DFT results

DFT-HSE06 gives a cadmium vacancy ($\mathrm{V_{Cd}}$) in HgCd$_2$S$_3$ (Cc, #9) (site 4a at 0.5 0.08 0.5) (remark: further charges may be stable) a trap level E$_t$ − E$_v$ (4+/2+) of 0.23 eV, a trap depth E$_c$ − E$_t$ (4+/2+) of 1.29 eV, a trap level E$_t$ − E$_v$ (2+/0) of 0.68 eV, a trap depth E$_c$ − E$_t$ (2+/0) of 0.84 eV, a trap level E$_t$ − E$_v$ (0/2−) of 1.00 eV and a trap depth E$_c$ − E$_t$ (0/2−) of 0.53 eV.

DFT-r2SCAN gives the Gd$_3$Zn$_{11}$(0 1 1) surface (Immm, #71) (outermost layer a half layer of Zn, subsurface Zn and Zn) an E$_{surf}$ of 1.23 J/m^2.